DFT results

* YNiAuZn (R3m), +1.5% biaxial strain in the (0001) plane: GGA-PBEsol DOS within ~0.2 eV of EF 0.567 states/eV per atom, Fermi-surface average of vF 5.354 10⁵ m/s, E(ε) − E(0) 4.171 meV per atom, mean biaxial stress (tension positive) 2.373 GPa
* MnCoZn4 (P4/mmm): GGA-PBEsol C13 116.9 GPa, C33 130.4 GPa, C44 95.00 GPa, largest local magnetic moment (spin contribution) 2.646 μB, Poisson's ratio (Voigt–Reuss–Hill average) 0.319, longitudinal wave velocity of the polycrystalline aggregate 4.861 km s⁻¹
* Zn5SnSi (P4/mmm): vdW-DF volume 18.7 Å³ per atom
* MgZnIn4O8 (F-43m), -1.5% uniaxial strain along [111]: GGA-PBEsol volume 12.7 Å³ per atom
* rock-salt titanium monocarbide, +1% uniaxial deformation along [111]: PBEsol+DMFT calculated energy band gap 0.00 eV
* SrCuSi (P6_3/mmc): BEEF-vdW DOS within ~0.2 eV of EF 0.747 states/eV per atom
* ScInAlN3 (P3m1): TPSS calculated energy band gap 1.72 eV
* Nb4VW3Al4 (P2/m): SCAN (remark: doubtful: it includes the strain energy of another functional's geometry) NbVAl–NbWAl mixing energy (Imma endmembers as reference) -8.251 meV per atom
* YSc2Ni3 (P4/mmm): GGA-PBEsol bulk modulus B 109 GPa
* LaAuZn2Ge (I4mm): vdW-DF-C09 DOS within ~0.2 eV of EF 0.412 states/eV per atom
* YRuGa5 (P4/mmm): MACE-MPA-0 (machine-learned potential) bulk modulus B 82 GPa
* AlSc4InN6 (P3m1): PET-OMAD-S (machine-learned potential) wavenumber of the lowest-lying optical phonon at the Brillouin zone centre (negative if imaginary) 89.82 cm^-1, average lattice thermal conductivity at 300 K 10.15 W/m·K, lattice thermal conductivity κ⊥ (normal to c) at 300 K 11.29 W/m·K, c-axis lattice thermal conductivity at 300 K 7.877 W/m·K, mean κ_lat of the monoisotopic crystal at T = 300 K 10.16 W/m·K
* Cd4Se3Te (Pm): HSE calculated energy band gap 1.22 eV
* Ca2Zn2GeSn (P-6m2): SCAN+rVV10 DOS within ~0.2 eV of EF 0.233 states/eV per atom
* beta-silver tetraiodocadmate (I-42m): HISS wavenumber of the lowest-lying optical phonon at the Brillouin zone centre (negative if imaginary) 29.99 cm^-1
* PbSi4C4Sn (P3m1), with the lattice vectors of GeSi4C4Sn: GGA-PBEsol average nearest-neighbor distance 1.931 Å, mean bond length between the Pb site and its 3 nearest neighbours 2.674 Å